Simulation summary

We ran PBE0 on SrSiF6 [R-3] and found that its net spin moment is 0.0 μB per atom.
We ran r2SCAN on HB3O5 [P2_1] and found that its volume is 7 Å3/atom.
We ran r2SCAN+rVV10 on Co5SiP2 [P1] and found that its volume is 11 Å3/atom.
We ran r2SCAN+rVV10 on GaHF4 [Imma] and found that its D_calc is 4.43 g/cm3, its energy relative to competing phases is 107 meV per atom and its E_coh is 3.90 eV/atom.
As measured, LaSe (Fm-3m) has a formation enthalpy of -405 kJ/mol (cubic, 298 K). When NaCl-type LaSe is calculated with r2SCAN, the formation energy is -2.2 eV/atom.
When inverse Heusler Mn2NiSn is calculated with r2SCAN, the stabilisation energy of spiral magnetic order with respect to the lowest-energy collinear order is 0.0 meV per magnetic atom, the spin rotation per unit length along the spiral propagation direction is 0 ° per nm, the spin-spiral turn angle between the closest neighbors that turn, measured from collinear alignment is 0.00 degrees and the fraction of the spin-twist energy cost canceled by competing exchange interactions is 90 %.
We ran r2SCAN on V2HF3 [Amm2] and found that its formation energy is -2.3 eV/atom.
When AgCo2InTe6 [P21] is calculated with r2SCAN+rVV10, the D_calc is 6.91 g/cm3, the energy relative to competing phases is 82 meV per atom, the E_coh is 3.25 eV/atom and the density of states at the Fermi level is 0.19 per eV per atom.